Computed values

Within r²SCAN+rVV10 shifted to the HSE06 gap, orthorhombic AlBCs2S4 (space group Fddd, no. 70) is found to have a photon energy hν at the 1 per micron onset of direct absorption of 4.89 eV, a computed excess of the optical onset over the energy gap of 0.66 eV, a photon energy hν at the 10 per micron onset of direct absorption of 5.67 eV, an α_dir(589 nm) of 0.00 per μm and an ideal PCE at 0.5 μm absorber thickness (direct transitions only) of 0.0 %.
Within r²SCAN+U shifted to the HSE06 gap, trigonal AlF6NiTl (space group P312, no. 149) is found to have a photon energy hν at the 1 per micron onset of direct absorption of 6.01 eV, a computed excess of the optical onset over the energy gap of 0.20 eV, a photon energy hν at the 10 per micron onset of direct absorption of 6.65 eV, an α_dir(589 nm) of 0.00 per μm and an ideal PCE at 0.5 μm absorber thickness (direct transitions only) of 0.0 %.
monoclinic Cl6GdK3 (space group P2_1/c, no. 14) was studied in r²SCAN+rVV10 shifted to the HSE06 gap, where its photon energy hν at the 1 per micron onset of direct absorption equals 6.66 eV, its computed excess of the optical onset over the energy gap equals 0.05 eV, its photon energy hν at the 10 per micron onset of direct absorption equals 7.90 eV, its α_dir(589 nm) equals 0.00 per μm and its ideal PCE at 0.5 μm absorber thickness (direct transitions only) equals 0.0 %.
C15H16ClNO2S (space group P-1) was studied in r²SCAN+rVV10 shifted to the HSE06 gap, where its photon energy hν at the 1 per micron onset of direct absorption equals 4.46 eV, its computed excess of the optical onset over the energy gap equals 0.01 eV, its photon energy hν at the 10 per micron onset of direct absorption equals 4.61 eV, its α_dir(589 nm) equals 0.00 per μm and its ideal PCE at 0.5 μm absorber thickness (direct transitions only) equals 0.0 %.
Within r²SCAN+rVV10 shifted to the HSE06 gap, coronene (C24H12) is found to have a photon energy hν at the 1 per micron onset of direct absorption of 3.12 eV, a computed excess of the optical onset over the energy gap of 0.15 eV, a photon energy hν at the 10 per micron onset of direct absorption of 3.12 eV, an α_dir(589 nm) of 0.00 per μm and an ideal PCE at 0.5 μm absorber thickness (direct transitions only) of 3.1 %.
CaMgSe2 (space group R-3m) was studied in r²SCAN shifted to the HSE06 gap, where its photon energy hν at the 1 per micron onset of direct absorption equals 3.72 eV, its computed excess of the optical onset over the energy gap equals 0.36 eV, its photon energy hν at the 10 per micron onset of direct absorption equals 4.27 eV, its α_dir(589 nm) equals 0.00 per μm and its ideal PCE at 0.5 μm absorber thickness (direct transitions only) equals 0.5 %.
rhombohedral Br8GeRb6 (space group R-3, no. 148) was studied in r²SCAN+rVV10 shifted to the HSE06 gap, where its photon energy hν at the 1 per micron onset of direct absorption equals 4.61 eV, its computed excess of the optical onset over the energy gap equals 0.07 eV, its photon energy hν at the 10 per micron onset of direct absorption equals 4.61 eV, its α_dir(589 nm) equals 0.00 per μm and its ideal PCE at 0.5 μm absorber thickness (direct transitions only) equals 0.0 %.
Within r²SCAN shifted to the HSE06 gap, K2ScSi4O10F (space group I4/m) is found to have a photon energy hν at the 1 per micron onset of direct absorption of 7.31 eV, a computed excess of the optical onset over the energy gap of 0.75 eV, a photon energy hν at the 10 per micron onset of direct absorption of 7.75 eV, an α_dir(589 nm) of 0.00 per μm and an ideal PCE at 0.5 μm absorber thickness (direct transitions only) of 0.0 %.
Within r²SCAN+rVV10 shifted to the HSE06 gap, Na2ZrBr6 (space group R-3) is found to have a photon energy hν at the 1 per micron onset of direct absorption of 3.94 eV, a computed excess of the optical onset over the energy gap of 0.09 eV, a photon energy hν at the 10 per micron onset of direct absorption of 4.12 eV, an α_dir(589 nm) of 0.00 per μm and an ideal PCE at 0.5 μm absorber thickness (direct transitions only) of 0.1 %.
rhombohedral Br8MnNa3Tl3 (space group R-3m, no. 166) was studied in r²SCAN+U+rVV10 shifted to the HSE06 gap, where its photon energy hν at the 1 per micron onset of direct absorption equals 4.40 eV, its computed excess of the optical onset over the energy gap equals 0.88 eV, its photon energy hν at the 10 per micron onset of direct absorption equals 4.61 eV, its α_dir(589 nm) equals 0.00 per μm and its ideal PCE at 0.5 μm absorber thickness (direct transitions only) equals 0.0 %.
Within r²SCAN+U shifted to the HSE06 gap, tetragonal CoGaO6Te (space group P4_2nm, no. 102) is found to have a photon energy hν at the 1 per micron onset of direct absorption of 4.08 eV, a computed excess of the optical onset over the energy gap of 0.80 eV, a photon energy hν at the 10 per micron onset of direct absorption of 4.41 eV, an α_dir(589 nm) of 0.00 per μm and an ideal PCE at 0.5 μm absorber thickness (direct transitions only) of 0.2 %.
monoclinic C7H13IO5 (space group C2, no. 5) was studied in r²SCAN+rVV10 shifted to the HSE06 gap, where its photon energy hν at the 1 per micron onset of direct absorption equals 5.01 eV, its computed excess of the optical onset over the energy gap equals 0.10 eV, its photon energy hν at the 10 per micron onset of direct absorption equals 5.06 eV, its α_dir(589 nm) equals 0.00 per μm and its ideal PCE at 0.5 μm absorber thickness (direct transitions only) equals 0.0 %.
Within r²SCAN+U shifted to the HSE06 gap, trigonal AgCl6LiU (space group P-31c, no. 163) is found to have a photon energy hν at the 1 per micron onset of direct absorption of 3.13 eV, a computed excess of the optical onset over the energy gap of 0.06 eV, a photon energy hν at the 10 per micron onset of direct absorption of 3.88 eV, an α_dir(589 nm) of 0.00 per μm and an ideal PCE at 0.5 μm absorber thickness (direct transitions only) of 2.0 %.
Within r²SCAN+rVV10 shifted to the HSE06 gap, triclinic C12H14ClN5O4 (space group P-1, no. 2) is found to have a photon energy hν at the 1 per micron onset of direct absorption of 3.93 eV, a computed excess of the optical onset over the energy gap of 0.11 eV, a photon energy hν at the 10 per micron onset of direct absorption of 4.01 eV, an α_dir(589 nm) of 0.00 per μm and an ideal PCE at 0.5 μm absorber thickness (direct transitions only) of 0.1 %.
orthorhombic ClH2O2Yb (space group Pnma, no. 62) was studied in r²SCAN+rVV10 shifted to the HSE06 gap, where its photon energy hν at the 1 per micron onset of direct absorption equals 4.03 eV, its computed excess of the optical onset over the energy gap equals 0.02 eV, its photon energy hν at the 10 per micron onset of direct absorption equals 4.24 eV, its α_dir(589 nm) equals 0.00 per μm and its ideal PCE at 0.5 μm absorber thickness (direct transitions only) equals 0.0 %.
trigonal Cs3Mo2O8Tl (space group P-3m1, no. 164) was studied in r²SCAN shifted to the HSE06 gap, where its photon energy hν at the 1 per micron onset of direct absorption equals 5.14 eV, its computed excess of the optical onset over the energy gap equals 0.06 eV, its photon energy hν at the 10 per micron onset of direct absorption equals 5.14 eV, its α_dir(589 nm) equals 0.00 per μm and its ideal PCE at 0.5 μm absorber thickness (direct transitions only) equals 0.0 %.
monoclinic lanthanum dititanate was studied in r²SCAN shifted to the HSE06 gap, where its photon energy hν at the 1 per micron onset of direct absorption equals 4.58 eV, its computed excess of the optical onset over the energy gap equals 0.10 eV, its photon energy hν at the 10 per micron onset of direct absorption equals 4.97 eV, its α_dir(589 nm) equals 0.00 per μm and its ideal PCE at 0.5 μm absorber thickness (direct transitions only) equals 0.0 %.
BaSiF6 (space group R-3m) was studied in r²SCAN shifted to the HSE06 gap, where its photon energy hν at the 1 per micron onset of direct absorption equals 10.38 eV, its computed excess of the optical onset over the energy gap equals 0.54 eV, its photon energy hν at the 10 per micron onset of direct absorption equals 10.73 eV, its α_dir(589 nm) equals 0.00 per μm and its ideal PCE at 0.5 μm absorber thickness (direct transitions only) equals 0.0 %.
Within r²SCAN+rVV10 shifted to the HSE06 gap, monoclinic C8H6Br2O2 (space group P2_1/c, no. 14) is found to have a photon energy hν at the 1 per micron onset of direct absorption of 4.10 eV, a computed excess of the optical onset over the energy gap of 0.09 eV, a photon energy hν at the 10 per micron onset of direct absorption of 4.27 eV, an α_dir(589 nm) of 0.00 per μm and an ideal PCE at 0.5 μm absorber thickness (direct transitions only) of 0.0 %.
Within r²SCAN+rVV10 shifted to the HSE06 gap, monoclinic BiCa2Cl8Na (space group P2/m, no. 10) is found to have a photon energy hν at the 1 per micron onset of direct absorption of 4.64 eV, a computed excess of the optical onset over the energy gap of 0.00 eV, a photon energy hν at the 10 per micron onset of direct absorption of 4.85 eV, an α_dir(589 nm) of 0.00 per μm and an ideal PCE at 0.5 μm absorber thickness (direct transitions only) of 0.0 %.
Within r²SCAN shifted to the HSE06 gap, Sr2CaTeO6 (space group P21/c) is found to have a photon energy hν at the 1 per micron onset of direct absorption of 5.90 eV, a computed excess of the optical onset over the energy gap of 0.51 eV, a photon energy hν at the 10 per micron onset of direct absorption of 6.25 eV, an α_dir(589 nm) of 0.00 per μm and an ideal PCE at 0.5 μm absorber thickness (direct transitions only) of 0.0 %.
anatase titanium(IV) oxide (space group I4_1/amd, no. 141) was studied in r²SCAN shifted to the HSE06 gap, where its photon energy hν at the 1 per micron onset of direct absorption equals 3.99 eV, its computed excess of the optical onset over the energy gap equals 0.35 eV, its photon energy hν at the 10 per micron onset of direct absorption equals 4.13 eV, its α_dir(589 nm) equals 0.00 per μm and its ideal PCE at 0.5 μm absorber thickness (direct transitions only) equals 0.0 %.
monoclinic AsCuF5 (space group C2/c, no. 15) was studied in r²SCAN+rVV10 shifted to the HSE06 gap, where its photon energy hν at the 1 per micron onset of direct absorption equals 4.83 eV, its computed excess of the optical onset over the energy gap equals 0.13 eV, its photon energy hν at the 10 per micron onset of direct absorption equals 5.23 eV, its α_dir(589 nm) equals 0.00 per μm and its ideal PCE at 0.5 μm absorber thickness (direct transitions only) equals 0.0 %.
K3Na(SO4)2 (space group P-3m1) was studied in r²SCAN shifted to the HSE06 gap, where its photon energy hν at the 1 per micron onset of direct absorption equals 9.00 eV, its computed excess of the optical onset over the energy gap equals 1.54 eV, its photon energy hν at the 10 per micron onset of direct absorption equals 9.58 eV, its α_dir(589 nm) equals 0.00 per μm and its ideal PCE at 0.5 μm absorber thickness (direct transitions only) equals 0.0 %.